Calculated properties

[DFT (LDA)] ScN, (110) thin film, thickness ≈ 10 Å, Zr substituted for the outermost Sc: electron work function = 3.20 eV
[DFT (LDA)] CoAl6(110) surface (Immm, No. 71), slab thickness = 11.3 Å: electron work function = 4.18 eV
[PBE+D3(BJ)] TiSSe (P3m1, No. 156), nanosheet, 2-layer stack (remark: doubtful): electron work function = 5.52 eV
[DFT-PBE] MoNbS4, sheet: electron work function = 6.03 eV
[DFT-PBE] fcc Ru(111) surface, slab thickness = 13.0 Å: electron work function = 4.98 eV [measured: Ru (hcp, P63/mmc): work function = 4.71 eV (298 K)]
[DFT (LDA)] Fe2Ni3(100) surface (C2/m, No. 12), slab thickness = 3.6 Å: electron work function = 4.62 eV
[DFT-PBE] HfTi2N3(001) surface (Immm, No. 71), slab thickness = 13.9 Å: electron work function = 3.25 eV
[DFT-r2SCAN] In, (111) thin film, thickness ≈ 10 Å, Mg substituted for the outermost In: electron work function = 4.10 eV